First-principles data

When iodine-assisted abstraction CH$_3$OH* + I* → CH$_3$O* + HI* on Mo(321) precovered with 5.4 I per nm² (supercell area of 1.11 nm²) is calculated with r²SCAN+rVV10//rev-vdW-DF2 (remark: the same calculation in rev-vdW-DF2 missed its lab check on clean surfaces' barriers), the energy barrier measured from the isolated adsorbed reactants is 0.59 eV and the activation barrier for the back reaction starting from separately adsorbed products is 0.21 eV.